[DD-r2SCANH] cinnabar (HgS) in P3221: computed bandgap energy = 2.35 eV [experiment: band gap 2.0 eV (red form)]
[BEEF-vdW] Pb2Sb2O4BrCl in Amm2: K_0 = 44 GPa